First-principles data

Compound, Symmetry, Functional, Remark, Mixing energy relative to SrSiV2O8 and SrSiBi2O8 in the P-3 structure [meV per atom]
SrSiVBiO8, No. 143, PET-OMAD-S (machine-learned potential), doubtful: the cell and its end members may not have kept one structure, 34.41